trigonal silica in P-3m1 was studied in PET-OMat-S+D3(BJ) (machine-learned potential), where its B$_0$ equals 111 GPa. Experimentally, SiO2 (amorphous, fused silica) has a bulk modulus of 37 GPa (298 K, adiabatic).